[r²SCAN] TmMoO4Cl (space group C2/m) (remark: 4f moments left out): magnetization M = 0.0 μB/atom
[r²SCAN] Sr2Ga6O11 (space group Pnnm): magnetization M = 0.0 μB/atom
[r²SCAN] Pr2PdO4 (space group Cmce) (remark: 4f moments left out): magnetization M = 0.0 μB/atom
[HSE06] rhombohedral TbBiO3 (space group R3c, no. 161) (remark: 4f moments left out): magnetization M = 0.0 μB/atom
[r²SCAN] tetragonal CuGaSnSe4 (space group I-4, no. 82): magnetization M = 0.0 μB/atom
[r²SCAN] cubic Ni2TaAl (space group Fm-3m, no. 225): magnetization M = 0.0 μB/atom
[r²SCAN] monoclinic K3Ca(BO3)2 (space group C2/m, no. 12): magnetization M = 0.1 μB/atom
[r²SCAN] hexagonal Mg2Tl (space group P-62m, no. 189): magnetization M = 0.0 μB/atom